r²SCAN with HSE06 band edges predicts that the cobalt interstitial in In1 N1 (atoms exchanged with reservoirs of the pure elements) (remark: an unsure finite-size correction; a lower state may be missing; not checked against measurements) has an E$_{form}$ (E$_F$ at midgap) of 1.01 eV and a favoured charge state with the Fermi energy at the middle of the band gap of 2 e.

HSE06 predicts that lanthanum at the silicon position in beta-Si$_3$N$_4$ (atoms exchanged with reservoirs of the pure elements) (remark: a hybrid suits this metal reservoir poorly; not checked against measurements) has an E$_{form}$ (E$_F$ at midgap) of 3.53 eV, a favoured charge state with the Fermi energy at the middle of the band gap of -1 e, an E$_{form}$ at the VBM (q = 0) of 4.59 eV and an E$_{form}$ at the VBM (q = -1) of 6.41 eV.

rev-vdW-DF2 with HSE06 band edges gives indium at the lithium position in ferroelectric LiNbO$_3$ (atoms exchanged with reservoirs of the pure elements) (remark: not checked against measurements) an E$_{form}$ (E$_F$ at midgap) of 0.86 eV and a favoured charge state with the Fermi energy at the middle of the band gap of 2 e.

r²SCAN+rVV10 with HSE06 band edges gives the phosphorus interstitial in Te1 Zn1 (atoms exchanged with reservoirs of the pure elements) (remark: a lower state may be missing; not checked against measurements) an E$_{form}$ (E$_F$ at midgap) of 2.90 eV and a favoured charge state with the Fermi energy at the middle of the band gap of -1 e.